Simulation summary

In5GaSe3S3 [P3m1], Si_Ga defect, 1 in 4 by SOGGA (remark: doubtful: it includes the strain energy of another functional's geometry) -> energy of substitution 1.53 eV
Ga2Te5 [I4/m], Ir_Te defect (3-fold site), 1 in 20 by r²SCAN -> energy of substitution 2.55 eV
RbCuC2 [P42/mmc], Sr_Rb defect, 1 in 8 by r²SCAN -> energy of substitution -0.62 eV
Cu2O3 [Fdd2], Cd_Cu defect, 1 in 12 by rMS-RPBEl (remark: doubtful: it includes the strain energy of another functional's geometry) -> energy of substitution 0.14 eV
GeSiC [I-4m2], As_Si defect, 1 in 10 by r²SCAN -> energy of substitution 1.44 eV
Ba2GaAl [R3m], Cu_Ga defect, 1 in 7 by HSE06 -> energy of substitution 1.17 eV
Pt2Te3 [R-3m], Pd_Pt defect (next to 6 Te), 1 in 16 by PET-OMat-S (machine-learned potential) -> energy of substitution 0.31 eV
Zr4CN3 [P4/mmm], Ge_C defect, 1 in 4 by SOGGA11 -> energy of substitution 4.45 eV
HfNbWC3 [P3m1], Sc_Hf defect, 1 in 4 by r2SCAN+D3(BJ)-ATM (remark: doubtful: the cells may differ in a second way, such as a distortion that only some of them made, so their differences needn't come from the stated change) -> energy of substitution -0.31 eV
ScSbSe2Te [P1], Pb_Sb defect (next to 6 Se), 1 in 6 by BEEF-vdW (remark: doubtful: it includes the strain energy of another functional's geometry) -> energy of substitution -0.14 eV
L12 TaCo3 [Pm-3m], Mg_Ta defect, 1 in 8 by r²SCAN -> energy of substitution 2.28 eV
BaPdGa6 [P4/mmm], In_Pd defect, 1 in 4 by PET-OMAD-S (machine-learned potential) -> energy of substitution 1.69 eV
NbAu2 [P6/mmm], Mn substituting for Au, 1 in 18 by PET-OMat-S (machine-learned potential) -> energy of substitution 0.53 eV
Ga5AlN6 [Pmm2], Ge_Ga defect (site 1 of 3), 1 in 20 by PBEsol -> energy of substitution 1.94 eV
Zr2ZnGa3 [R-3m], Hf_Zr defect, 1 in 8 by HSE06 -> energy of substitution 0.39 eV
Cs2LiBi [Cmcm], Te_Bi defect, 1 in 8 by SCAN+rVV10 (remark: doubtful: it includes the strain energy of another functional's geometry) -> energy of substitution -1.02 eV
In2GaAs3 [R3], Hf substituting for In (site 2 of 2), 1 in 8 by r²SCAN -> energy of substitution 0.44 eV
Ca4SeTe3 [Cmmm], S substituting for Se, 1 in 4 by vdW-DF-cx (remark: doubtful: it includes the strain energy of another functional's geometry) -> energy of substitution -0.36 eV
LaCr6S8 [R-3], Se substituting for S (3-fold site), 1 in 16 by revTPSS (remark: doubtful: it includes the strain energy of another functional's geometry) -> energy of substitution 0.74 eV
Zr2Ta2MoC5 [C2/m], P_C defect (next to 6 Ta), 1 in 15 by HSE06 -> energy of substitution 1.43 eV
B2 TiRu [Pm-3m], Be_Ru defect, 1 in 16 by MACE-MPA-0 (machine-learned potential) -> energy of substitution 1.57 eV
MgIr4Zn2Ga [P4/mmm], Ge_Ga defect, 1 in 4 by HSE06 (remark: doubtful: it includes the strain energy of another functional's geometry) -> energy of substitution -0.20 eV
ZnCo2O4 [I41/amd], Ni_Co defect, 1 in 8 by r²SCAN (remark: doubtful: it includes the strain energy of another functional's geometry) -> energy of substitution 0.87 eV
Mg2Cd2STe3 [P1], As_Te defect (next to 3 Cd and 1 Mg), 1 in 12 by MACE-MPA-0+D3(BJ) (machine-learned potential) -> energy of substitution 0.91 eV